## orthorhombic Ga4Sb3Bi (Pmm2)
MACE-MPA-0 (machine-learned potential) results
shear modulus (Hill average): 22.75 GPa
Young's modulus (Hill average): 58.91 GPa

## hexagonal ordered Si0.5Ge0.5 (P-6m2)
GGA-PBE results
shear modulus (Hill average): 55.04 GPa
Young's modulus (Hill average): 132.3 GPa
elastic constant C11: 157.3 GPa
elastic constant C12: 39.06 GPa
elastic constant C13: 23.84 GPa

## tetragonal WHf3O8 (P-4m2)
PET-OMAD-S (machine-learned potential) results
shear modulus (Hill average): 95.52 GPa
Young's modulus (Hill average): 246.5 GPa
elastic constant C11: 428.9 GPa
elastic constant C12: 221.2 GPa
elastic constant C13: 64.53 GPa
elastic constant C33: 293.1 GPa

## rhombohedral ordered HgS0.5Te0.5 (R3m)
Stillinger-Weber (force field) results
shear modulus (Hill average): 16.15 GPa
Young's modulus (Hill average): 43.81 GPa
elastic constant C11: 70.65 GPa
elastic constant C12: 39.46 GPa
elastic constant C13: 38.98 GPa
elastic constant C33: 82.77 GPa

## monoclinic PtCoTi2Zr2 (C2/m)
PET-OMat-S (machine-learned potential) results
shear modulus (Hill average): 64.84 GPa
Young's modulus (Hill average): 168.8 GPa

## rhombohedral ordered Hg0.2Zn0.8S0.6Se0.4 (R3m)
PET-MAD-S 1.6+D3(BJ) (machine-learned potential) results
shear modulus (Hill average): 26.49 GPa
Young's modulus (Hill average): 70.27 GPa
elastic constant C11: 101.9 GPa
elastic constant C12: 51.18 GPa
elastic constant C13: 42.79 GPa
elastic constant C33: 130.1 GPa

## orthorhombic PdRuCo2Si8 (Pmm2)
MACE-MPA-0 (machine-learned potential) results
shear modulus (Hill average): 22.20 GPa
Young's modulus (Hill average): 63.69 GPa

## Cd3ZnSe4 (Cm)
Stillinger-Weber (force field) results
shear modulus (Hill average): 31.28 GPa
Young's modulus (Hill average): 79.36 GPa

## tetragonal ordered Hf2Al0.5Ga0.5 (P4/mcc)
PET-MAD-S 1.6 (machine-learned potential) results
shear modulus (Hill average): 56.06 GPa
Young's modulus (Hill average): 140.2 GPa
highest zone-centre vibration of the computed cell: 387.8 cm⁻¹
energy relative to the I422 order: 4.634 meV/atom

## hexagonal AlInO3 (P63/mmc), fixed InGaO3 cell
GGA-PBE results
shear modulus (Hill average): 78.41 GPa
Young's modulus (Hill average): 197.2 GPa
elastic constant C11: 223.8 GPa
elastic constant C12: 88.42 GPa
elastic constant C13: 91.31 GPa

## PdPtGeSi (Pmn21)
PET-OMat-S (machine-learned potential) results
shear modulus (Hill average): 53.17 GPa
Young's modulus (Hill average): 142.1 GPa

## orthorhombic WHfSi4 (Amm2)
MACE-MPA-0 (machine-learned potential) results
shear modulus (Hill average): 52.75 GPa
Young's modulus (Hill average): 140.7 GPa